Relaxed structures from a DFT study of the reaction SiH3Cl* → SiH2Cl* + H* on Si-terminated Mo3Si(110) precovered with 7.4 Br per nm²

They can include metastable forms and reference structures, such as a clean host or a free molecule. Learned potentials proposed many of the starting structures, and made any amorphous part.

A slab (Br10Mo48Si24), relaxed in rev-vdW-DF2 with the first 32 atoms held:
82
Lattice="11.9807 0 0 -3.9936 11.2955 0 0 0 25" pbc="T T F"
Si 5.99 0 6
Si 9.984 1.412 6
Si 1.997 2.824 6
Si 5.99 4.236 6
Si -1.997 5.648 6
Si 1.997 7.06 6
Si 5.99 8.472 6
Si -1.997 9.884 6
Mo 0.499 0.706 6.865
Mo 3.494 0.706 6.865
Mo -0.499 3.53 6.865
Mo 8.486 3.53 6.865
Mo 4.493 6.354 6.865
Mo 7.488 6.354 6.865
Mo 0.499 9.178 6.865
Mo 3.494 9.178 6.865
Mo 7.987 0.706 7.729
Mo 5.99 2.118 7.729
Mo 3.994 3.53 7.729
Mo 1.997 4.942 7.729
Mo 0 6.354 7.729
Mo -1.997 7.766 7.729
Mo 7.987 9.178 7.729
Mo 5.99 10.589 7.729
Mo 1.498 2.118 8.594
Mo 10.483 2.118 8.594
Mo 6.489 4.942 8.594
Mo 9.485 4.942 8.594
Mo 2.496 7.766 8.594
Mo 5.491 7.766 8.594
Mo -1.498 10.589 8.594
Mo 1.498 10.589 8.594
Si 4.006 1.423 9.42
Si 7.973 2.822 9.447
Si 0.006 4.244 9.448
Si 4.007 5.645 9.424
Si 7.987 7.082 9.418
Si -0.008 8.5 9.444
Si -3.978 11.283 9.417
Si 4.007 9.886 9.46
Mo 9.453 0.658 10.332
Mo 6.547 0.754 10.338
Mo 2.549 3.608 10.296
Mo 1.45 6.305 10.339
Mo -1.46 6.442 10.281
Mo 6.559 9.263 10.347
Mo 5.455 3.46 10.38
Mo -2.562 9.085 10.412
Mo 2.003 0.711 11.09
Mo -0.001 2.122 11.137
Mo 9.997 3.531 11.124
Mo 8.011 4.966 11.11
Mo 5.993 6.373 11.106
Mo 3.965 7.761 11.105
Mo 0.028 10.601 11.123
Mo 1.999 9.177 11.163
Mo 4.371 1.905 12.04
Mo 3.526 5.114 12.034
Mo 7.623 2.217 12.07
Mo 0.478 4.899 12.094
Mo -0.378 7.817 12.068
Mo 4.42 10.543 12.079
Mo 7.619 10.828 12.075
Mo 8.305 7.484 12.191
Si 1.995 2.895 12.688
Si 6.051 4.27 12.735
Si -1.899 5.671 12.655
Si 5.955 8.461 12.662
Si -1.961 9.941 12.721
Si 6.037 0.024 12.859
Si 9.98 1.442 12.862
Si 1.974 7.037 12.887
Br 4.639 5.262 14.45
Br 3.246 1.999 14.526
Br 7.299 3.156 14.536
Br -0.75 8.871 14.483
Br 5.015 9.408 14.572
Br -3.614 10.75 14.553
Br 8.175 7.136 14.715
Br 10.441 2.137 15.025
Br 1.928 11.104 15.145
Br 2.107 7.263 15.178
